Computed values

[PBE+D3(BJ)] 1T-TiSe2, 2D sheet, 5 layers: work function Φ = 5.33 eV
[r²SCAN] NaTh3 in Pm-3m, (111) surface, 14.3 Å film: work function Φ = 3.48 eV
[GGA-PBE] LuNi2B2C in I4/mmm, No. 139, (100) surface, 6.9 Å film: work function Φ = 4.04 eV
[GGA-PBEsol] intermetallic NbWMo in Fmm2, No. 42, (010) surface, 6.8 Å film: work function Φ = 4.80 eV
[r²SCAN] rock-salt NiH, (001) surface, 11.2 Å film: work function Φ = 4.81 eV
[optB86b-vdW] Ta2NbGe6, (001) film, about 14 Å thick ({0001} on the underlying hexagonal axes): work function Φ = 4.56 eV
[GGA-PBE] L10 NiPt, (110) surface, 3.8 Å film: work function Φ = 5.41 eV
[GGA-PBE] MnP-type NiSi, (001) surface, 8.4 Å film: work function Φ = 4.53 eV; vs lab value: NiSi (Pnma): work function = 4.82 eV
[DFT-LDA] thorium antimonide ThSb2, slab model of the (100) surface, about 9 Å thick, with P for the outermost Sb: work function Φ = 4.68 eV
[GGA-PBE] intermetallic In2Sn in C2/m, No. 12, (010) surface, 8.4 Å film: work function Φ = 3.88 eV
[DFT-LDA] intermetallic TaW, slab model of the (010) surface, about 12 Å thick ({110} on the underlying cubic axes), with Mo for the outermost Ta: work function Φ = 4.84 eV
[GGA-PBEsol] Bi2InSbTe6, neutral missing Te atom (next to 3 Bi, 1 In and 2 Sb) in a sheet, 20-atom cell (remark: doubtful): work function Φ = 4.60 eV
[r²SCAN+SOC] rock-salt HfC in Fm-3m, (001) surface, 11.6 Å film: work function Φ = 4.10 eV; vs lab value: HfC (Fm-3m): work function = 3.47 eV (298 K)
[r²SCAN] In3GaSe3S, Pb substituting for In (next to 1 In, 1 S and 2 Se) in a sheet, 16.7% Pb: work function Φ = 4.74 eV
[DFT-LDA] aluminum antimonide AlSb, slab model of the (100) surface, about 14 Å thick, with As for the outermost Sb: work function Φ = 4.38 eV
[r²SCAN+rVV10+SOC] intermetallic AuCuSn2 in P-3m1, No. 164, (10-10) surface, 7.3 Å film: work function Φ = 4.36 eV